Calculated properties

* monoclinic K₂Mg₃Cl₈ (potassium magnesium chloride) (C2/m): r2SCAN+rVV10 shortest Mg–Cl bond length 2.46 angstrom, shortest K–Cl bond length 3.03 angstrom
* monoclinic CdF₄ (cadmium fluoride) (C2/m): r2SCAN+rVV10 calculated minimum direct band gap 3.43 eV
* trigonal Rb₃ErP₂O₈ (P3̄m1): HSE06 (remark: 4f levels left out) calculated bandgap energy 6.55 eV
* UCrGa2 (P21/m): r²SCAN magnitude of CQ(Ga) 15.2 MHz, Ga NQR frequency ν_NQR (highest line) 8.06 MHz
* monoclinic Na₂HTeSO₅F₃ (P2₁/c): r²SCAN per-atom electron population of the occupied H(1s) states 0.3, DOS-weighted average of E − E_VBM over occupied H 1s states -6.93 eV, per-atom electron population of the occupied Te(5s) states 1.6, DOS-weighted average of E − E_VBM over occupied Te 5s states -8.48 eV, per-atom electron population of the occupied Te(5p) states 1.7, DOS-weighted average of E − E_VBM over occupied Te 5p states -5.16 eV
* orthorhombic SmRu₂B₂ (samarium ruthenium boride) (Fddd): r²SCAN per-atom electron population of the occupied Sm(5d) states 1.9, EF-referenced center of mass of the occupied Sm 5d partial DOS -2.58 eV, per-atom electron population of the occupied Ru(4d) states 7.2, EF-referenced center of mass of the occupied Ru 4d partial DOS -2.64 eV, per-atom electron population of the occupied B(2p) states 2.3, EF-referenced center of mass of the occupied B 2p partial DOS -3.22 eV
* orthorhombic Ce-Pb-Sn compound Ce₃Pb₅Sn₂ (Cmmm): r²SCAN Ce 5d partial density of states at the Fermi level per eV per Ce atom 0.39, Ce 4f partial density of states at the Fermi level per eV per Ce atom 0.54, Pb 6s partial density of states at the Fermi level per eV per Pb atom 0.039, Pb 6p partial density of states at the Fermi level per eV per Pb atom 0.37, Sn 5s partial density of states at the Fermi level per eV per Sn atom 0.035, Sn 5p partial density of states at the Fermi level per eV per Sn atom 0.26
* Ca2Rh3IrSn4 (P-4m2): r²SCAN per-atom electron population of the occupied Rh(4d) states 8.6, EF-referenced center of mass of the occupied Rh 4d partial DOS -2.45 eV, per-atom electron population of the occupied Ir(5d) states 8.3, EF-referenced center of mass of the occupied Ir 5d partial DOS -2.63 eV, per-atom electron population of the occupied Sn(5s) states 1.4, EF-referenced center of mass of the occupied Sn 5s partial DOS -7.98 eV